Simulation summary

Cr3Si-type Nb3Si by DFT-r2SCAN => energy of formation -0.41 eV per atom
HfZrB4 (P6/mmm), 1/1 superlattice by DFT-PBEsol => calculated band gap 0.00 eV
Co2Al2SiGe (P4mm), 1 + 1 superlattice by DFT-r2SCAN (remark: doubtful: it includes the strain energy of another functional's geometry) => energy of formation -0.33 eV per atom
Hf2Zr2C2SeS (P-6m2), 3/3 superlattice by DFT-PBEsol => energy of formation -1.38 eV per atom
Nb2Fe (I4/mmm) by DFT (LDA) => elastic constant C13 176.5 GPa, elastic constant C33 265.0 GPa, elastic constant C44 47.90 GPa, highest zone-centre vibration of the computed cell 241.3 cm⁻¹, largest spin moment on one atom 0.758 μB, magnetocrystalline anisotropy (positive for an easy axis) -0.009 meV/atom
SmInSe2 (R-3m) by DFT-PBEsol => energy of formation -1.17 eV per atom
Ti3Pt (Pm-3m) by vdW-DF-cx (remark: doubtful: it includes the strain energy of another functional's geometry) => energy of formation -0.50 eV per atom
LiCo2Si (Fm-3m) by DFT-HSE06 => density of states within about 0.4 eV of the Fermi level 0.242 states/eV per atom, shear modulus (Hill average) 145.7 GPa, Young's modulus (Hill average) 350.8 GPa, elastic constant C11 377.5 GPa, elastic constant C12 107.2 GPa, elastic constant C44 153.3 GPa
B2 TaW by TM => energy of formation -0.09 eV per atom
Cd4MgHgSe4Te2 (Pmn21), 2 + 2 superlattice by DFT-r2SCAN => energy of formation -0.71 eV per atom
RuSiTe4 (P21/c), 1 + 1 superlattice by BEEF-vdW => volume 25.9 Å³ per atom
CdHgRu4P2 (Amm2), 1/1 superlattice by BEEF-vdW => calculated band gap 0.00 eV
ZnSiO3 (R3c) by DFT-PBEsol => bulk modulus 248 GPa [measured: ZnSiO3 (ilmenite): bulk modulus 216 GPa (K' assumed 4, static compression XRD)]
TiCrMo2C2N2 (P3m1), 1/1 superlattice by DFT-PBEsol => volume 9.5 Å³ per atom
Cr2Ga (I4/mmm) by DFT-r2SCAN => volume 12.3 Å³ per atom
Ta3Nb3Pt2 (R32), 1/1 superlattice by TASK => density of states within about 0.4 eV of the Fermi level 0.904 states/eV per atom
BaSb2 (P21/m) by DFT-PBEsol => density of states within about 0.4 eV of the Fermi level 0.291 states/eV per atom
wurtzite CdSe (P63mc) by DFT-HSE06 => elastic constant C44 13.99 GPa, Poisson's ratio (Hill average) 0.356, longitudinal speed of sound in a polycrystal 3.633 km/s, transverse speed of sound in a polycrystal 1.715 km/s, elastic Debye temperature 187.0 K [measured: C44 13.17 GPa (hexagonal, single crystal, constant electric field), Poisson's ratio 0.37, longitudinal speed of sound 3.63 km/s, transverse speed of sound 1540 m/s (hexagonal, class 6mm, piezoelectrically stiffened shear mode v4D), Debye temperature 180 K]
Fe6RuIr (P-3m1), 2/2 superlattice by DFT-r2SCAN => density of states within about 0.4 eV of the Fermi level 1.192 states/eV per atom
Cs2Cu2SSe (Amm2) by PBE0 => calculated band gap 3.50 eV
Sc4SbAsS2 (R-3m), 2/2 superlattice by DFT-r2SCAN => density of states within about 0.4 eV of the Fermi level 0.408 states/eV per atom
Y3ZrIr2Rh2 (P4/mmm), 4/4 superlattice by DFT-r2SCAN (remark: doubtful: differences from other cells or methods may come from unequal k-meshes, smearings or other settings) => density of states within about 0.4 eV of the Fermi level 0.430 states/eV per atom
Sr2Cu2AlGaN2 (P4mm), 1/1 superlattice by DFT-HSE06 => volume 17.4 Å³ per atom
SrCuP (P-6m2) by DFT-HSE06 => energy of formation -0.91 eV per atom
Ba4GeP (P4/mmm) by DFT-HSE06 => calculated band gap 0.00 eV
MnOF2 (P4/mmm) by r2SCAN+rVV10 => net moment 0.75 μB per atom
TaNi4Zn (F-43m) by DFT-HSE06 => density of states within about 0.4 eV of the Fermi level 0.547 states/eV per atom
CaYSeS (P4mm), 2/2 superlattice by DFT-r2SCAN => energy of formation -2.25 eV per atom
Ta4ReWMn2 (Pmm2) by DFT-r2SCAN => volume 15.4 Å³ per atom
Co2AlSi2 (P-3m1) by DFT-PBEsol => density of states within about 0.4 eV of the Fermi level 0.332 states/eV per atom
U2AsPS2 (P4/nmm), 2/2 superlattice by DFT (LDA) => net moment 0.67 μB per atom
Ga2AsP (Pca21), 2/2 superlattice by DFT-PBEsol => volume 21.3 Å³ per atom